DFT results

At the r2SCAN level, cubic nickel diselenide shows a main component Vzz of the EFG tensor at Ni of -1.22 ×10²¹ V/m², an EFG asymmetry parameter η at the Ni site of 0.34, a Ni quadrupolar coupling constant CQ (absolute value) of 4.76 MHz, a highest ν_NQR(Ni) of 2.42 MHz, a main component Vzz of the EFG tensor at Se of 41.4 ×10²¹ V/m² and an EFG asymmetry parameter η at the Se site of 0.13.
According to r2SCAN, P3 Sc2 Zr1 [Pnma, #62] has a R(450 nm) of 41 %, a R(550 nm) of 37 %, a R(633 nm) of 34 % and a R(650 nm) of 34 %.